{"compound": "intermetallic WCo7", "space_group": "#187", "system": "interstitial Ni", "method": "r²SCAN", "change in total magnetic moment of the cell on adding one Ni atom [μB]": 9.09}